DFT results

* diamond cubic silicon, complex formed by an interstitial C atom and a substitutional B atom, charge 0, spin 1/2, about C2v symmetry, nucleus: Si with 4 Si at 2.34 to 2.36 Å, 4.55 Å from the atom with the most spin, mean of 4 alike: PBEsol on HSE06 geometries net spin within the atom's Voronoi cell 0.014 electrons
* BaF2(111), reaction Ba(acac)2* → Ba vacancy + Ba(acac)2(g) at a top Ba atom (originally bonded to 7 F), 1.48 nm² cell: r2SCAN+rVV10 (remark: not checked against measurements) E$_{des}$(etch product) 5.14 eV
* a-In–Ga–Zn–O with cation ratio In:Ga:Zn = 1:3:6, Zn atom (bonded to 3 O; 3.34 Å from the defect) at an O vacancy holding one H (charge -1; as H on metal; the missing O was bonded to 1 Ga and 2 Zn; nearest metals Ga at 1.5 Å, Zn at 1.7 Å, Zn at 1.8 Å, Zn at 2.7 Å and Ga at 3.3 Å): LAK on r2SCAN geometries (remark: such values missed their lab check; a learned potential made the glass; metals trap two of the electrons, and in HSE06 such forms are almost never as stable as charge +1) electric quadrupole interaction constant C_Q(⁶⁷Zn) 57.4 MHz
* SiH$_{2}$Cl$_{2}$* on mixed Ru/Si-terminated RuSi(110) (CsCl structure): RPBE//rev-vdW-DF2 (remark: the same calculation in rev-vdW-DF2 missed its lab check on binding energies; some starts fell apart, so it may be short-lived) harmonic Gibbs free energy of adsorption at 10 Pa and 200 °C 0.44 eV, harmonic Gibbs free energy of adsorption at 10 Pa and 300 °C 0.69 eV, harmonic Gibbs free energy of adsorption at 10 Pa and 400 °C 0.95 eV
* a-InGaZnO$_{4}$, O atom (neighbours Zn at 1.94 Å (which has 4 O), In at 2.07 Å (6 O), In at 2.18 Å (6 O), In at 2.34 Å (6 O); 3.59 Å from the defect) at an O vacancy (charge +2; the missing O was bonded to 2 Ga and 1 Zn; nearest metals Zn at 1.9 Å, Ga at 2.1 Å, Ga at 2.7 Å, In at 3.6 Å and Ga at 3.8 Å), broadened by 1 eV, energy scale aligned to the experimental peak of ZnO: r2SCAN with half a core hole (remark: not checked against measurements; a learned potential made the glass; includes a lasting rearrangement of the glass) σ$_{peak}$ (O K-edge absorption, 1st of 3 peaks) 1.02 Mb, σ$_{peak}$ (O K-edge, 2nd of 3 peaks) 1.15 Mb, oxygen K-edge X-ray absorption cross section at peak 3 of 3 0.90 Mb
* bare monoclinic HfO2(-111), F atom (in F5Mo; bonded to Mo, and to Hf of the surface; one of 2 alike) of the adsorbed product of the step MoF6 → MoF5* + F*, coverage 0.76 per nm²: r2SCAN ΔSCF on r2SCAN+rVV10 geometries (remark: not checked against measurements; the product may have lower forms) F 1s core-level shift with respect to Mo-bound F in gaseous MoF$_{6}$ -2.92 eV, F 1s CLS in the initial-state approximation, relative to F bonded to Mo in isolated MoF$_{6}$ molecules -1.93 eV, core-hole screening part of the F 1s CLS relative to F bonded to Mo in an isolated MoF$_{6}$ molecule -0.99 eV
* RuAl(110) (clean surface), C atom (in C2H6Al; bonded to 3 H and Al, and to Ru of the surface) of reacted AlMe2Cl (split into C2H6Al (on Ru) and Cl (on Al and Ru)), 1.00 nm⁻² coverage: RPBE ΔSCF on r2SCAN+rVV10 geometries (remark: not checked against measurements; other products may be lower) C 1s XPS chemical shift vs. gas-phase Al(CH3)2Cl (its C bonded to 3 H and Al), corrected by adding the work function of the surface without the adsorbate -1.69 eV
* surface-fluorinated bixbyite Y$_{2}$O$_{3}$(111) (F coverage: 3.1 atoms/nm²), reaction Y* + 3 F* + Hhfac(g) → Y vacancy + YF2(hfac)(g) + HF(g) at a top Y atom (originally bonded to 3 O and 3 F), periodic surface cell, 1.94 nm² in area: HSE06-D3(BJ)//r2SCAN+rVV10 (remark: r2SCAN+rVV10 missed its lab check on which materials etch) overall reaction energy per atom removed 7.71 eV
* (101) face of alpha-cristobalite SiO$_{2}$ carrying 4.9 hydroxyls per square nanometre as single silanols, surface O atom (bonded to Si, and to Si of the adsorbate; 0.1 Å above the adsorbate-free surface's top heavy atom) beside the adsorbed product of the step O-SiH(NMe2)2* → O-SiH(NMeCH2)* + HNMe2 (earlier: SiH(NMe2)3 binds at O-H and loses NMe2 as HNMe2), 0.61 nm⁻² coverage: r2SCAN ΔSCF on r2SCAN+rVV10 geometries (remark: its lab check passed, but had no case like this; the product may have lower forms) O 1s BE (vs. E$_{vac}$ of the adsorbate-free surface, one-point calibration to experiment) 538.25 eV, oxygen 1s core-electron binding energy shift (ΔCEBE) from the same level in the substrate 0.28 eV, initial-state component of the O 1s binding energy shift with respect to the substrate line 0.27 eV, final-state contribution to the O 1s core-level shift relative to the substrate peak 0.01 eV
* a Si dangling bond (backed by three Si) near the interface of Al2O3/SiO2 on Si(001), 0.5 Å into the Si from interface 1, the upper (001) face of Si against SiO2: HSE (remark: one site in one model; this method failed its lab check) 0/-1 CTL with respect to the VBM of Si 0.79 eV, depth of the (0/-1) transition level below the Si conduction band edge 0.34 eV, Fermi level above the amorphous SiO$_{2}$ VBM at which charge states 0 and -1 have equal formation energy 4.60 eV, E$_{C}$ − E$_{t}$ (0/-1, a-SiO$_{2}$) 2.87 eV, Fermi level above the amorphous Al$_{2}$O$_{3}$ VBM at which charge states 0 and -1 have equal formation energy 4.21 eV, E$_{C}$ − E$_{t}$ (0/-1, a-Al$_{2}$O$_{3}$) 1.23 eV
* Cl-doped Σ7 (321)[-111] symmetric tilt grain boundary in bcc Mo, one segregated atom for every 0.93 nm² of boundary: RPBE (remark: the same calculation in r2SCAN missed its lab check) solute binding energy at the most stable site relative to a substitutional site in bulk Mo, negative if bound -1.86 eV
* face-centered cubic aluminum, migration of the Ru$_\text{Al}$–V$_\text{Al}$ pair, path: the lowest for long-range travel: r²SCAN E$_{m}$ 2.08 eV
* gas-phase ion-pair formation e⁻ + Si(nPr)Cl3 → SiCl3⁻ + nPr⁺ (rearranged) + e⁻: CCSD(T)//ωB97X-D3(BJ) (remark: not checked against measurements) 0 K thermochemical limit for the reaction 8.30 eV
* bare C54-phase TiSi$_{2}$(001), Si atom (bonded to N and 3 C; one of 2 alike) of intact adsorbed SiMe3(NHSiMe3), 0.64 nm⁻² coverage: r2SCAN ΔSCF on r2SCAN+rVV10 geometries (remark: its lab check passed, but had no case like this; the thin slab distorts; the surface is metastable, as it has a lower form; a bond of the surface opens) initial-state component of the Si 2p3/2 binding energy shift with respect to the substrate line 0.63 eV
* gas-phase reaction AsH2(NMe2) → AsH3 + MeN=CH2: ωB97M(2)//PBE0-D3(BJ) (remark: not checked against measurements) single-step enthalpy barrier at 298 K 341.2 kJ/mol
* gaseous TiOCl2, name: dichlorooxotitanium: ωB97X-D3(BJ) Hirshfeld charge of the titanium atom 0.73 e, Hirshfeld charge of the oxygen atom -0.34 e, Hirshfeld charge q(Cl) per atom -0.19 e
* polar orthorhombic (Pca21) Hf0.5Zr0.5O2 with Sc on 6.25% of the cation sites and compensating vacancies on 1.56% of the O sites, (001) film at +2% biaxial strain, one quasi-random Hf15Zr15Sc2O63 cell, uniform polarization reversal through the tetragonal structure: r2SCAN+rVV10 (remark: the tetragonal structure is distorted) mean anion displacement relative to the cations 0.504 angstrom, effective charge of an anion over its travel -1.87 e
* amorphous In-Ga mixed oxide with a molar In-to-Ga ratio of 1:1, In atom (bonded to 6 O at 2.14 to 2.23 Å), pristine structure from quench run 3: r2SCAN with semicore states (remark: such values missed their lab check, which had only other elements; a learned potential made the glass; the sign means little, as η is near 1) ¹¹⁵In NQCC (C_Q) 115 MHz
* initially bare InP(110), after adsorbing 5.4 F per nm², removal of one surface atom as In(g), 1.47 nm² cell: RPBE//r2SCAN+rVV10 (remark: not checked against measurements; a rebuilt layer, which a real surface needn't reach; an upper bound) minimum removal energy over the sites sampled, any ligands coming from the surface 4.13 eV
* W (tungsten) [No. 229], interstitial P atom, ground-state configuration, P adjacent to 6 W, P2 gas as the P reservoir: PBEsol on rescaled r2SCAN geometries (remark: not checked against measurements) dissolution energy neglecting zero-point vibrations 4.43 eV, ZPE-corrected solution energy (ZPE from r2SCAN) 4.49 eV
* clean Ru(0001), reaction RuCp2 → Ru(C5H5)* + C5H5* (dissociative adsorption), slab model with a 1.01 nm² lateral cell: r2SCAN+rVV10 (remark: this method missed its lab check on barriers; a higher saddle may lie on the way; crowded by its periodic images; the saddle covers only a later part of the step; the saddle may be that of another motion) barrier height with respect to the start of the path 0.12 eV, saddle-point energy relative to the separated reactants -2.63 eV, reverse activation barrier E$_{a}$(rev) 0.75 eV
* an O vacancy in amorphous In-Ga-Zn oxide (In:Ga:Zn = 2:1:1), mean over 4 sites with 1 In + 2 Ga around the O site: HSE (remark: a learned potential made the glass; probably too shallow; leaves out levels buried in the valence band; some of its traps are shallow in r2SCAN, and may ionise in a larger cell) occupied KS defect level relative to the CBM, charge state 0 -1.47 eV
* gaseous Ni(CO)2(NCMe)⁻, doublet, anion of: (acetonitrile)dicarbonylnickel: ωB97X-D3(BJ) Hirshfeld charge of the nickel atom -0.09 e, stockholder (Hirshfeld) charge on each carbon monoxide ligand -0.21 e, Hirshfeld charge on the acetonitrile ligand -0.50 e, Hirshfeld atomic spin population of nickel 0.01, Hirshfeld spin per CO 0.09, Hirshfeld spin population on the acetonitrile ligand 0.82
* a-Ga$_{2}$O$_{3}$, O vacancy holding one H (charge 0; as H on metal; the missing O was bonded to 3 Ga; nearest metals Ga at 1.2 Å, Ga at 1.8 Å, Ga at 2.5 Å, Ga at 3.1 Å and Ga at 3.2 Å): LAK on r2SCAN geometries (remark: not checked against measurements; a learned potential made the glass; this form is never the stable one in HSE06) standard deviation of the full EPR spectrum due to In, Ga and H hyperfine splittings 97.0 mT, standard deviation of the complete electron paramagnetic resonance line shape from hyperfine coupling to all indium, gallium and hydrogen nuclei but the single largest contributor 14.5 mT, participation ratio (PR) of the spin density as a fraction of a roughly 180-atom cell 0.034
* parallel-stacked heterobilayer of PtSe$_{2}$ on HfS$_{2}$ switched from AbC AbC to AbC BcA by interlayer sliding, stacking listed bottom to top, anions in uppercase, layers strained to a common in-plane lattice constant: DFT-LDA (remark: not checked against measurements; the LDA lacks long-range dispersion) interlayer binding energy (in AbC AbC stacking) 13.07 meV/Å²
* clean GaN(0001)-2×2 with Ga adatoms, reaction CH4(g) → CH3* + H* (dissociative adsorption; CH3 goes to the Ga rest atom and H to the Ga adatom) at an adatom and the nearest rest atom (bare Ga and bare Ga), 1.05 nm² cell: HSE06-D3(BJ)//r2SCAN+rVV10 (remark: r2SCAN+rVV10 missed its lab check on barriers) transition-state energy relative to the adsorbed state 1.17 eV, saddle-point energy relative to the separated reactants 0.92 eV, reverse activation barrier E$_{a}$(rev) 1.89 eV, overall energy barrier (largest rise from any state to a later one) 1.17 eV
* loss of one Cl atom from adsorbed SiBr$_{2}$Cl$_{2}$ to the surface, forming SiBr$_{2}$Cl* and Cl*, on Si-terminated WSi$_{2}$(112) in the tetragonal phase: harmonic transition-state theory on RPBE//rev-vdW-DF2 (remark: a lower path, on which other bonds change too, may exist; the reactant is unbound in this method, so this means little) decadic logarithm of the forward rate coefficient in s⁻¹ at 200 °C 5.1, decadic logarithm of the forward rate coefficient in s⁻¹ at 300 °C 6.6, decadic logarithm of the forward rate coefficient in s⁻¹ at 400 °C 7.6
* AlN(10-10), with one NH2 on each top Al and one H on each top N, band of the antisymmetric N-H stretch of weakly hydrogen-bonded NH2 bonded to Al and Hf (one mode per cell) at the reacting site after the step N-H* + Hf(NEtMe)4 → N-Hf(NEtMe)3* + HNEtMe, 0.9 nm² cell: GGA-PBEsol (remark: not checked against measurements; the product may have lower forms) IR band intensity per simulation cell (electric field along the surface normal) 1.5 km/mol
* W(110)/m-HfO$_{2}$(001) (P21/c)/W(110) capacitor under short-circuit boundary conditions, 8 cation planes thick, clamped to the polar phase's lattice, twofold axis a along the polar phase's long axis, bcc W strained to fit the film, abrupt single-domain model: PBEsol with a finer k-mesh on r2SCAN+rVV10 geometries (remark: not checked against measurements) total energy referenced to the corresponding polar-phase capacitor -10 meV per formula unit
* Cl at the Ir(111)/TiN(111) coincidence interface with N-terminated TiN, Γ = 1/1.02 atoms/nm², 16:13 interface supercell, twisted by 13.9°, TiN lattice strained 0.8% and 0.8%: r²SCAN (remark: this method missed its lab check; an idealized interface, with no sites tried inside the TiN) ΔW$_{sep}$ per solute atom (Rice-Wang), solute on the Ir fracture surface, negative for embrittlement -2.51 eV, Δ(2γ_int), solute on the Ir fracture surface -0.39 J m⁻²
* 4H-silicon carbide [No. 186], Be dopant on a C site, charge-state-specific ground-state geometry: DD-r2SCAN (remark: not checked against measurements) minimum eigenvalue of the elastic dipole tensor P(q = -1), electron chemical potential at the VBM (positive for a defect that expands the host) 6.4 eV, intermediate principal value of the elastic dipole tensor (positive = expansive) for charge state -1, Fermi level at the VBM 16.1 eV, largest eigenvalue of the defect force-dipole tensor at charge -1, with the Fermi level at the valence band edge (positive when the defect expands the lattice) 20.7 eV
* gas-phase formation of Zn(SiH$_{3}$)Cl and SiH$_{3}$Cl from ZnCl$_{2}$ and Si$_{2}$H$_{6}$ by silylation: ωB97M-V//ωB97X-D3(BJ) Eckart tunnelling factor κ at 100 °C for the highest TS 1, Eckart tunnelling factor κ at 200 °C for the highest TS 1, Eckart tunnelling factor κ at 300 °C for the highest TS 1, Eckart tunnelling factor κ at 400 °C for the highest TS 1